DFT results

compound, system, method, remark, result
reaction Ru(CH3)Cp(CO)2* → Ru(cyclo[CCHCHCHCH])(CH3)(CO)2* + H* on Ru(0001) precovered with 10.1 O per nm², 1.59 nm² cell, harmonic transition-state theory on r2SCAN+rVV10//rev-vdW-DF2, "the same calculation in rev-vdW-DF2 missed its lab check on clean surfaces' barriers; any barrier to entering the layer is left out; may be too fast, as any rise to the separated fragments isn't counted", decadic logarithm of the reactive sticking coefficient at 300 °C in the absence of blocking by the layer -2.7
breakup of surface-bound RhCl(PF3)2 into adsorbed RhCl(PF3) and PF3 fragments on the (211) face of rhodium already carrying 7.3 CO per square nanometer, 1.78 nm² cell, harmonic transition-state theory on rev-vdW-DF2, "this method missed its lab check on clean surfaces' barriers; may be too fast, as any rise to the separated fragments isn't counted", decadic logarithm of the reactive sticking coefficient at 300 °C in the absence of blocking by the layer 0.0
reaction Ir(C2H4)2(acac)* → Ir(C2H4)(acac)* + C2H4* on Ir(211) precovered with 2.2 Si per nm², "1.82 nm² cell, acac: acetylacetonate", harmonic transition-state theory on RPBE//rev-vdW-DF2, "only an estimate, as no saddle converged; may be too fast, as any rise to the separated fragments isn't counted", log10 of the reactive sticking coefficient at 300 °C -5.4
reaction Si2Cl6* → 2 SiCl3* on Co/Si-terminated CoSi(100) precovered with 0.6 iPr-dad per nm², "1.56 nm² cell, iPr-dad: 1,4-diisopropyl-1,4-diazabutadiene", harmonic transition-state theory on optB88-vdW//rev-vdW-DF2, "the same calculation in rev-vdW-DF2 missed its lab check on clean surfaces' barriers; the saddle is mainly another motion than the bond's breaking; may be too fast, as any rise to the separated fragments isn't counted; further bonds break past the saddle", decadic logarithm of the reactive sticking coefficient at 300 °C in the absence of blocking by the layer 0.0
elementary step MoO2I2* → MoOI2* + O* on O-covered Mo(321) with 10.8 preadsorbed O atoms per nm², 1.11 nm² cell, harmonic transition-state theory on r2SCAN+rVV10//rev-vdW-DF2, "the same calculation in rev-vdW-DF2 missed its lab check on clean surfaces' barriers; the barrier may be far too high, as the path may not begin at the reactant's lowest pose; the saddle has no imaginary mode on a rigid slab; the layer rearranges into a higher form than its reference, and a lower one may exist; may be too fast, as any rise to the separated fragments isn't counted", decadic logarithm of the reactive sticking coefficient at 300 °C in the absence of blocking by the layer 0.0
dissociation of adsorbed C2H2 into CHC* and H* on the Ru/Si-terminated (110) surface of CsCl-type RuSi at an extra Si precoverage of 14.4 nm⁻², 0.97 nm² cell, harmonic transition-state theory on RPBE//rev-vdW-DF2, "the barrier may be too high, as the path starts above the reactants' lowest state; the surface itself rearranges; the barrier may be too low, as DFT didn't follow the whole path", log10 of the reactive sticking coefficient at 300 °C -5.7
"SiHCl3(ads) → SiCl3(ads) + H(ads) on C54 TiSi2(111) (Si termination, CH3 precoverage 8.8 nm⁻²)", 1.36 nm² cell, harmonic transition-state theory on r2SCAN+rVV10//rev-vdW-DF2, "the same calculation in rev-vdW-DF2 missed its lab check on clean surfaces' barriers; the barrier may be too high, as the path starts above the reactants' lowest state; the surface itself rearranges; the layer rearranges into a higher form than its reference, and a lower one may exist; may include a further rebuilding of the surface; a lower path, on which other bonds change too, may exist; the barrier may be too low, as DFT didn't follow the whole path; may be too fast, as any rise to the separated fragments isn't counted", decadic logarithm of the reactive sticking coefficient at 300 °C in the absence of blocking by the layer -15.2
the reaction MoI4* → MoI3* + I* on Si-terminated tetragonal MoSi2(112) precovered with 19.4 Mo per nm², 1.24 nm² cell, harmonic transition-state theory on optB88-vdW//rev-vdW-DF2, "the same calculation in rev-vdW-DF2 missed its lab check on clean surfaces' barriers; the barrier may be too high, as the path starts above the reactants' lowest state; the surface itself rearranges; the layer rearranges into a lower form than its reference; only an estimate, as no saddle converged; may be too fast, as any rise to the separated fragments isn't counted; further bonds break past the saddle", log10 of the reactive sticking coefficient at 300 °C 0.0